Within RPBE ΔSCF on r²SCAN+rVV10 geometries, a Cl atom (in Cl4Mo; bonded to Mo, and to 2 Cu of the surface; one of 2 alike) of the adsorbed product of the step MoCl5 → MoCl4* + Cl* on bare Cu(111) (coverage 1.14 per nm²) (remark: not checked against measurements; the product may have lower forms) is found to have a core-level Cl 2p3/2 binding-energy shift (relative to Cl bonded to H in gaseous HCl, after adding the adsorbate-free surface's work function) of -4.26 eV.
Within r²SCAN ΔSCF on r²SCAN+rVV10 geometries, a Cl atom (bonded to Nb) of intact adsorbed NbCl5 on bare Ru(0001) (coverage 0.99 per nm²) (remark: not checked against measurements; a charge-transfer final state, so the main line may lie higher) is found to have a core-level Cl 2p3/2 binding-energy shift (relative to Cl bonded to Nb in gaseous NbCl5, 2.27 Å from its heavy neighbour, after adding the adsorbate-free surface's work function) of -3.63 eV and a final-state (screening) part of the Cl 2p3/2 shift (relative to Cl bonded to Nb in gaseous NbCl5, 2.27 Å from its heavy neighbour, after adding the adsorbate-free surface's work function) of -1.98 eV.
Within PBEsol ΔSCF on r²SCAN+rVV10 geometries, a Cl atom (bonded to C of the surface) of reacted Cl2 (split into CH3Cl (with CH3 from the slab, with no bond to the surface) and Cl (on Si)) on CH3-terminated amorphous SiO2 (4.1 Si-CH3 nm⁻²) (surface concentration Γ = 0.69 nm⁻²) (remark: not checked against measurements; one small patch, and a learned potential made the glass; other products may be lower) is found to have a core-level Cl 2p3/2 binding-energy shift (relative to Cl bonded to Cl in gaseous Cl2) of -2.87 eV.
A Cl atom (in Cl2Si; bonded to Si; one of 2 alike) of reacted SiCl4 (split into Cl2Si (on Co) and 2 × Cl (on Co and Si)) on uncovered (111) face of CoSi2 with a terminal silicon–cobalt–silicon trilayer (surface concentration Γ = 0.91 nm⁻²) was studied in PBEsol ΔSCF on r²SCAN+rVV10 geometries (remark: not checked against measurements; other products may be lower), where its core-level Cl 2p3/2 binding-energy shift (relative to Cl bonded to Si in gaseous SiCl4, after adding the adsorbate-free surface's work function) equals -2.25 eV.
A Cl atom (in AlCl2; bonded to Al) of the adsorbed product of the step AlCl3 → AlCl2* + Cl* on adsorbate-free Rh (111) facet (surface concentration Γ = 1.01 nm⁻²) was studied in PBEsol ΔSCF on r²SCAN+rVV10 geometries (remark: not checked against measurements; the product may have lower forms), where its core-level Cl 2p3/2 binding-energy shift (relative to Cl bonded to Al in gaseous AlCl3, after adding the adsorbate-free surface's work function) equals -2.84 eV.
A Cl atom (bonded to Si; one of 2 alike) of intact adsorbed SiH2Cl2 on bare C54-TiSi2(001) (coverage 0.64 per nm²) was studied in PBEsol ΔSCF on r²SCAN+rVV10 geometries (remark: not checked against measurements; the thin slab distorts; the surface is metastable, as it has a lower form; at best metastable, as a reacted form is lower), where its core-level Cl 2p3/2 binding-energy shift (relative to Cl bonded to Si in gaseous SiH2Cl2, after adding the adsorbate-free surface's work function) equals -3.79 eV.
Within r²SCAN ΔSCF on r²SCAN+rVV10 geometries, a Cl atom (bonded to Ta; accepting an H bond from O; one of 3 alike) of intact adsorbed TaCl5 on amorphous HfO2 with 6.7 OH per nm² (coverage 0.84 per nm²) (remark: not checked against measurements; one small patch, and a learned potential made the glass; a bond of the surface opens) is found to have a core-level Cl 2p3/2 binding-energy shift (relative to Cl bonded to Ta in gaseous TaCl5, 2.32 Å from its heavy neighbour) of -2.56 eV, an initial-state part of the Cl 2p3/2 shift (relative to Cl bonded to Ta in gaseous TaCl5, 2.32 Å from its heavy neighbour) of -1.78 eV and a final-state (screening) part of the Cl 2p3/2 shift (relative to Cl bonded to Ta in gaseous TaCl5, 2.32 Å from its heavy neighbour) of -0.78 eV.
Within PBEsol ΔSCF on r²SCAN+rVV10 geometries, a Cl atom (bonded to Si, and to Zr of the surface) of intact adsorbed SiMe3Cl on pristine (-111) facet of m-ZrO2 (surface concentration Γ = 0.75 nm⁻²) (remark: not checked against measurements; at best metastable, as a reacted form is lower) is found to have a core-level Cl 2p3/2 binding-energy shift (relative to Cl bonded to Si in gaseous SiMe3Cl) of -0.08 eV.
Within RPBE ΔSCF on r²SCAN+rVV10 geometries, a Cl atom (bonded to Si) of intact adsorbed SiH2Cl2 on bare Mo(110) (coverage 0.89 per nm²) (remark: not checked against measurements; at best metastable, as a reacted form is lower) is found to have a core-level Cl 2p3/2 binding-energy shift (relative to Cl bonded to Si in gaseous SiH2Cl2, after adding the adsorbate-free surface's work function) of -2.80 eV.
Within PBEsol ΔSCF on r²SCAN+rVV10 geometries, a Cl atom (bonded to Al, and to Ir of the surface) of intact adsorbed AlMe2Cl on bare Ir(111) (coverage 0.98 per nm²) (remark: not checked against measurements; partly dissociated, with a bond stretched by over 18%) is found to have a core-level Cl 2p3/2 binding-energy shift (relative to Cl bonded to Al in gaseous AlMe2Cl, after adding the adsorbate-free surface's work function) of -1.20 eV.
Within PBEsol ΔSCF on r²SCAN+rVV10 geometries, a Cl atom (bonded to Si; one of 2 alike) of intact adsorbed SiCl2 on clean (110) surface of RuAl (surface concentration Γ = 1.00 nm⁻²) (remark: not checked against measurements; at best metastable, as a reacted form is lower) is found to have a core-level Cl 2p3/2 binding-energy shift (relative to Cl bonded to Si in gaseous SiCl2, after adding the adsorbate-free surface's work function) of -2.89 eV.
A Cl atom (bonded to Mo) of intact adsorbed MoCl5 on clean (100) surface of TiN (surface concentration Γ = 0.86 nm⁻²) was studied in PBEsol ΔSCF on r²SCAN+rVV10 geometries (remark: not checked against measurements; may be in another magnetic state; a charge-transfer final state, so the main line may lie higher), where its core-level Cl 2p3/2 binding-energy shift (relative to Cl bonded to H in gaseous HCl, after adding the adsorbate-free surface's work function) equals -7.08 eV.